r2SCAN+rVV10 run on monoclinic Rb₂SrCaBr₆ (P2₁/c) finished: Sr quadrupolar coupling constant CQ (absolute value) = 5.58 MHz, highest ν_NQR(Sr) = 0.928 MHz, principal component of the electric field gradient at the calcium site = 0.35 ×10²¹ V/m², EFG asymmetry (Ca) = 0.36, Ca quadrupolar coupling constant CQ (absolute value) = 0.346 MHz, highest ν_NQR(Ca) = 0.073 MHz
r2SCAN run on cubic Nb₃Cr₃N (Fd-3m) finished: N quadrupolar coupling constant CQ (absolute value) = 0.143 MHz, highest ν_NQR(N) = 0.107 MHz
r2SCAN+U run on monoclinic La₂NiAlO₆ (C2/m) finished: Ni quadrupolar coupling constant CQ (absolute value) = 22.0 MHz, highest ν_NQR(Ni) = 11.0 MHz, principal component of the electric field gradient at the aluminum site = -2.00 ×10²¹ V/m², EFG asymmetry (Al) = 0.10, Al quadrupolar coupling constant CQ (absolute value) = 7.07 MHz, highest ν_NQR(Al) = 2.12 MHz
r2SCAN run on tetragonal La₂CuAu₃Zn₄ (P-4m2) finished: Cu quadrupolar coupling constant CQ (absolute value) = 9.36 MHz, highest ν_NQR(Cu) = 4.68 MHz
r2SCAN run on tetragonal RbLiTeO₄ (I-4) finished: O quadrupolar coupling constant CQ (absolute value) = 9.09 MHz, highest ν_NQR(O) = 2.73 MHz
r2SCAN+rVV10 run on triclinic C₈H₉NO₄S (P-1) finished: S quadrupolar coupling constant CQ (absolute value) = 9.55 MHz, highest ν_NQR(S) = 4.83 MHz
r2SCAN run on rhombohedral Ba₂Pt₆AlSi (R-3m) finished: Al quadrupolar coupling constant CQ (absolute value) = 16.4 MHz, highest ν_NQR(Al) = 4.93 MHz, principal component of the electric field gradient at the silicon site = 4.24 ×10²¹ V/m², EFG asymmetry (Si) = 0.00
r2SCAN run on orthorhombic HfCoAl₃ (Pnma) finished: Co quadrupolar coupling constant CQ (absolute value) = 27.3 MHz, highest ν_NQR(Co) = 5.85 MHz
r2SCAN run on tetragonal CaPd₃Ge (P4mm) finished: Ge quadrupolar coupling constant CQ (absolute value) = 40.5 MHz, highest ν_NQR(Ge) = 6.74 MHz
r2SCAN run on tetragonal Rh₂CuInB (P4/mmm) finished: B quadrupolar coupling constant CQ (absolute value) = 0.720 MHz, highest ν_NQR(B) = 0.360 MHz
r2SCAN run on tetragonal TiNi₆In (P4/mmm) finished: In quadrupolar coupling constant CQ (absolute value) = 24.1 MHz, highest ν_NQR(In) = 4.02 MHz
r2SCAN run on hexagonal RbLa₂C₆O₆N₆Cl (P6₃/m) finished: La quadrupolar coupling constant CQ (absolute value) = 17.5 MHz, highest ν_NQR(La) = 3.75 MHz, principal component of the electric field gradient at the carbon site = 2.97 ×10²¹ V/m², EFG asymmetry (C) = 0.15, principal component of the electric field gradient at the oxygen site = 11.7 ×10²¹ V/m², EFG asymmetry (O) = 0.84